First-principles data

We ran r²SCAN+rVV10 on r²SCAN geometries on the recoil ejection of Cl from the surface of initially bare Si(100), with buckled dimers (p(2×2)), then modified (added Cl: 13.5 per nm²) (kick along the outward normal to the Cl atom, which has 1 Cl-Si bond to the surface and is outermost, 1.18 nm² cell at 0 K) (remark: the same calculation in r2SCAN missed its lab check on differences between elements' cohesive energies) and found that its energy cost of removing a neutral chlorine atom with all atomic positions fixed is 4.43 eV.